Calculated properties

## Ta4MoAs4 (I4/m)
the Boltzmann equation for a metal (r2SCAN, scaled by Ziman's formula, with PBEsol's spin-orbit correction) results
Ziman resistivity ρe-ph at T = 77 K (r²SCAN plus SOC correction, if any): 10.34 μΩ·cm

## Zr4InC3 (P63/mmc), (10-10) surface
r2SCAN results
E_vac − EF: 3.56 eV

## MnTaO4 (#2)
r2SCAN results
remark: without scattering by spins
lattice contribution to the thermal conductivity along a at 300 K (Boltzmann transport, r2SCAN functional): 8.37 W/mK
component of the lattice thermal conductivity tensor along b at 300 K (DFT-r2SCAN, BTE): 9.67 W/mK
c-axis κ_lat at 300 K from first-principles Boltzmann transport (r²SCAN): 6.12 W/mK
average lattice thermal conductivity κL at 300 K without isotope scattering (Boltzmann transport equation, r2SCAN): 8.19 W/mK
max. principal κL (300 K, BTE, r2SCAN): 10.80 W/mK

## Cd3ZnSe4 (#215), temperature: 300, grain: 1
r2SCAN results
c-axis κ_lat at 300 K from first-principles Boltzmann transport (r²SCAN): 5.77 W/mK

## YSi3 (#139)
r2SCAN+rVV10 results
formation energy from the elements: -0.35 eV atom⁻¹

## La2GeCl2 (#164)
Boltzmann equation in r2SCAN+rVV10 results
fraction of the phonon thermal conductivity carried by interband tunneling at 300 K (r2SCAN BTE): 3.83 %
lattice thermal conductivity anisotropy ratio κ_max/κ_min at 300 K (BTE, r2SCAN): 1.69
minimum over directions of the lattice thermal conductivity κl at 300 K from r2SCAN Boltzmann transport: 1.84 W/mK
mean relative phonon linewidth at 300 K (BTE, r2SCAN): 2.12 %
r2SCAN BTE lattice thermal conductivity at 300 K, averaged over x, y and z: 2.70 W/mK

## Y6SbP4 (Cmcm)
r2SCAN+rVV10 results
formation energy from the elements: -1.66 eV atom⁻¹

## La3As2Se (#71)
r2SCAN results
net magnetic moment μ: 0.00 μ_B/atom

## RbNa3Ag8 (#156)
r2SCAN results
net magnetic moment μ: 0.00 μ_B/atom

## LiInMo2O8 (C2/c)
r2SCAN results
net magnetic moment μ: 0.00 μ_B/atom

## LiScSiO4 (#62), (010) slab
r2SCAN+rVV10 results
remark: may be polar
surface energy σ: 1.71 J/m²

## HoIrSi3 (#107)
r2SCAN results
bulk elastic modulus: 141 GPa

## BaAuO2 (#12)
r2SCAN results
formation energy from the elements: -1.63 eV atom⁻¹

## TlUO3 (#221)
HSE06 results
theoretical smallest direct gap: 3.64 eV
theoretical SOC-corrected band gap: 3.14 eV

## BaPb3O4 (P-62c)
HSE06 results
theoretical bandgap: 2.95 eV

## MgTa4VO12 (#1)
r2SCAN+U results
bulk elastic modulus: 125 GPa

## MAX-phase niobium gallium carbide
r2SCAN results
mean atomic volume: 14.4 Å³/atom

## Cd2SeS (#33), temperature: 300, mass of: Cd, mass: 24.3
Boltzmann equation in r2SCAN, with Cd's mass set to 24.3 results
average lattice thermal conductivity at 300 K (BTE, r2SCAN) with the atomic mass of one element changed: 6.15 W/mK
r2SCAN Boltzmann-transport lattice thermal conductivity κl along the best-conducting direction at 300 K after mass substitution on one element: 6.85 W/mK
lattice thermal conductivity along the least conductive direction at 300 K (BTE, r2SCAN, one element's atomic mass modified): 5.76 W/mK
κ_lat anisotropy ratio (max/min) at 300 K from the r2SCAN phonon BTE with mass substitution on a single element: 1.19
mean phonon thermal conductivity of the isotopically pure crystal at 300 K from the Boltzmann transport equation in r2SCAN, with the mass of one element altered: 6.27 W/mK
r²SCAN BTE mode-averaged phonon linewidth normalized by frequency at 300 K with mass substitution on one element: 1.75 %

## FeHfI6 (#163)
r2SCAN+rVV10 results
remark: the magnetic order is undecided
net magnetic moment μ: 0.00 μ_B/atom

## Cs2LiMnO4 (Cmc21)
r2SCAN+U results
remark: without scattering by spins
a-axis lattice thermal conductivity κ_lat at 300 K (r2SCAN+U, phonon BTE): 1.45 W/mK
lattice contribution to the thermal conductivity along b at 300 K (Peierls–Boltzmann equation, r2SCAN with a Hubbard U correction): 0.71 W/mK
c-axis lattice thermal conductivity at 300 K from the Boltzmann transport equation with r2SCAN+U: 1.00 W/mK
maximum directional κL at 300 K from the r2SCAN+U phonon Boltzmann transport equation: 1.45 W/mK
average κL at 300 K without isotope scattering (r2SCAN+U, phonon BTE): 1.06 W/mK

## CaAl2Se2S2 (#166)
HSE06 results
theoretical bandgap: 2.80 eV

## Mg2SeS (#160)
HSE06+D3 results
theoretical bandgap: 3.90 eV

## lead molybdenum sulfide (PbMo6S8) (#148), (11-20) slab
r2SCAN results
surface energy σ: 0.50 J/m²

## YFeAl4 (#11)
r2SCAN results
formation energy from the elements: -0.34 eV atom⁻¹